DFT results

W3B4 in P-4m2 was studied in r2SCAN, where its formation energy from the elements equals -0.24 eV/atom.
Within r2SCAN+U, KCu2ScAl2Si2O12 in P-1 is found to have a formation energy from the elements of -2.57 eV/atom.
Within r2SCAN, LiB3N in P-3m1 is found to have a formation energy from the elements of -0.45 eV/atom.
WSiO5 in P4/n was studied in r2SCAN+U, where its formation energy from the elements equals -2.57 eV/atom.